Computed values

## 4-atom In cluster on the Mo(110) surface, energetically preferred flat adsorption geometry
r2SCAN+rVV10 results
minimum intra-cluster In-In bond length: 3.02 Å
shortest interatomic distance to Mo in the surface: 2.78 Å
net atomic charge summed over the cluster, Bader method: -0.11 e
Σm_Hirshfeld over the cluster atoms (spin only): 0.0 μ_B
adhesion energy relative to the free cluster frozen in its supported geometry (positive = bound): 9.27 eV

## Cl-terminated Si(100)-(2×1) (one Cl per dimer atom), Cl atom (in CH3AlCl; bonded to Al) of reacted AlMe2Cl (split into CH3AlCl2 (with Cl from the slab, with no bond to the surface) and CH3 (on Si)), adsorbed at a surface density of 0.85 × 10¹⁴ per cm²
HSE06 ΔSCF on r2SCAN+rVV10 geometries results
remark: its lab check passed, but had no case like this; other products may be lower
chlorine 2p3/2 ionisation energy referred to the adsorbate-free surface's vacuum level after calibration against a single measured line: 204.72 eV

## bare Ru(0001), band of the up-and-down vibration of H bonded to three Ru (one mode per cell) at the reacting site after the step NH3 → NH2* + H* (NH3 dissociates at a bond to H), 1.0 nm² cell
r2SCAN+rVV10 results
remark: such values missed their lab check in r2SCAN+rVV10; the product may have lower forms
harmonic vibrational frequency: 1124 cm^-1
harmonic frequency with H replaced by D: 797 cm^-1

## m-HfO₂ (-101) slab in vacuum (P21/c, 8 cation layers), NH₃ uptake: 3 per 35 Å² per face
r2SCAN+rVV10 results
remark: not checked against measurements; some molecules are loosely bound and turn easily; sensitive to the arrangement of H
Bader charge averaged over O atoms bound to 3 cations on the face of higher vacuum level: -1.31 e
mean d(cation–OH) for OH bonded to 1 cation on the face with higher E_vac: 2.09 Å
mean Bader charge on OH coordinated to 1 cation on the higher-vacuum-level side: -0.70 e